Computed values

Calculations on the (010) surface of Tl3SeF (P21/m) (8.4 Å film) with HSE06 yield a computed VBM–CBM gap of 2.3 eV. Calculations on Rb2VF2Br4 (I4/mmm) with r²SCAN yield a maximum local spin moment of 0.984 Bohr magnetons. Calculations on the (10-11) surface of Hf10Ga6N (P-31m) (8.7 Å film) with r²SCAN yield a vacuum work function of 3.6 eV. With r²SCAN+rVV10+SOC, we obtain for YMoN₃ (C2/c) (remark: doubtful: it includes the strain energy of another functional's geometry) an E_form of -1.2 eV/atom. With PET-OMAD-S (machine-learned potential), we obtain for a neutral S vacancy (site 6 of 8) in W2TiMoS8 (P3m1) (48-atom cell, from the pure elements) (remark: doubtful: it includes the strain energy of another functional's geometry) a ΔEf of 3.5 eV. With LDA, we obtain for the (10-10) surface of MgCdZnSe3 (P63mc) (10.8 Å film) an ionization energy of 6.0 eV. With HSE06, we obtain for the (100) Tl₂HgSnTe₄ surface (I4̄2m) (film thickness 16.8 Å) an EA of 4.4 eV. With SevenNet-0 (machine-learned potential), we obtain for Pb₂Ti₄O₉Cl₂ (C2/m) a compression modulus of 54 GPa. With rVV10, we obtain for a sheet of TaMoS₂Se₂ (Pmc2₁) (1-layer) an electronic DOS in a window of about ±0.2 eV centered on the Fermi energy of 0.561 states/eV per atom. Calculations on a copper-on-cobalt substitution in MnCo₂Al (Fm3̄m) (1 out of 16) with PBEsol+DMFT yield a highest long-lived on-site d-electron moment in the paramagnetic (PM) phase of 3.234 Bohr magnetons and a maximum equal-time d-shell moment of 3.455 Bohr magnetons. Calculations on an aluminum-on-boron substitution in Ni₂B (I4/mcm) (12.5% Al doping) with HISS yield an electronic DOS in a window of about ±0.4 eV centered on the Fermi energy of 0.344 states/eV per atom. With PBEsol, we obtain for LaHfRh2 (P4/mmm) a lowest zone-center optical phonon frequency (negative if imaginary) of 59.98 cm-1. With PBEsol, we obtain for Hf₆In₂N (P3̄m1) an atomic volume of 19 Å^3/atom. With LDA, we obtain for the (101) VCr₂Mn₃ surface (P4/mmm) (film thickness 8.0 Å) an electronic DOS in a window of about ±0.2 eV centered on the Fermi energy of 1.161 states/eV per atom. With PET-MAD-S 1.6 (machine-learned potential), we obtain for Hf₂Pt₂GaBi (I4̄2d) an elastic constant C44 of 55.97 GPa, a ν_VRH of 0.327, a longitudinal sound velocity vl (polycrystalline) of 3.857 km/s, a polycrystalline transverse sound velocity of 1.957 km/s and a Debye temperature (elastic) of 236.8 K. With HSE06, we obtain for a molybdenum-on-germanium substitution (next to 3 Co and 6 Ti) in TiCoGe (P31m) (1 out of 9) (remark: doubtful: it includes the strain energy of another functional's geometry) an energy of substitution of 5.1 eV. With HSE06, we obtain for the (11-20) surface of B4P3As (P3m1) (6.5 Å film) a mean nearest-neighbour distance of 1.907 Å, a slab thickness between the outermost nuclei of 5.349 Å and a min. internuclear distance of 1.856 Å. Calculations on the (112̄0) MgPt₂Zn₂Ga₂ surface (R3̄m) (film thickness 10.8 Å) with BEEF-vdW yield a computed VBM–CBM gap of 0.0 eV. With LDA, we obtain for the (100) Fe₇Si surface (I4/mmm) (film thickness 9.8 Å) an electronic DOS in a window of about ±0.2 eV centered on the Fermi energy of 0.990 states/eV per atom, a spin polarisation near the Fermi level of 8.15 % and a maximum local spin moment of 2.371 Bohr magnetons. With WC, we obtain for K₅LiSb₂ (R3̄m) a computed VBM–CBM gap of 0.6 eV. Calculations on the (11-20) surface of CsFeGaF6 (P312) (8.1 Å film) with HISS yield a computed VBM–CBM gap of 4.9 eV. With r²SCAN+SOC, we obtain for the (101̄0) La₂PdAl₆ surface (P3̄m1) (film thickness 5.2 Å) (remark: doubtful: it includes the strain energy of another functional's geometry) a surface energy of 1.0 J/m². Calculations on a cadmium-on-aluminum substitution in chalcopyrite LiAlTe₂ (1 out of 16) with r²SCAN yield an a-axis length of 6.407 Å, a c of 11.82 Å, an average distance from the dopant site to its 4 nearest neighbors of 2.813 Å and a relative change in mean atomic volume of 0.530 %. With LDA, we obtain for the (100) USiSe surface (I4/mmm) (film thickness 3.9 Å) a vacuum work function of 4.9 eV. With PBEsol, we obtain for a neutral nitrogen vacancy (site 3 of 4) in ScAlN₂ (P2/m) (24-atom cell, chemical potentials of the pure elements) a ΔEf of 3.6 eV. With SevenNet-0+D3(BJ) (machine-learned potential), we obtain for a neutral Mg vacancy in MgCd2ZnTe4 (Pmm2) (32-atom cell, from the pure elements) a ΔEf of 2.3 eV. With SCAN+rVV10, we obtain for Nb₂MoW₃Cr₂N₄ (I4mm) (remark: doubtful: it includes the strain energy of another functional's geometry) an enthalpy of mixing ΔH_mix from the P4mm end members NbMo₂CrN₂ and NbW₂CrN₂ of -4.723 meV atom⁻¹. With mBEEF, we obtain for Au substituting for Ni in Pd3NiGa4 (R3) (1 in 4) (remark: doubtful: it includes the strain energy of another functional's geometry) an energy of substitution of 0.0 eV. With MACE-MPA-0 (machine-learned potential), we obtain for the (100) perovskite GdVO₃ surface (film thickness 8.4 Å) (remark: not the ground state) a surface energy of 1.3 J/m². With PBEsol, we obtain for Sr substituting for K in KYRuH6 (F-43m) (1 in 8) (remark: doubtful: the moment doesn't fit the electron count, so bands are partly filled on this k-mesh) a total spin moment per cell of 0.768 Bohr magnetons and a maximum local spin moment of 0.037 Bohr magnetons. Calculations on a (001) film of VPd (about 12 Å thick, with Co for the outermost Pd) with r²SCAN yield a vacuum work function of 4.6 eV. With HSE06, we obtain for Al₂NP (R3m) a computed smallest direct gap of 0.310 eV.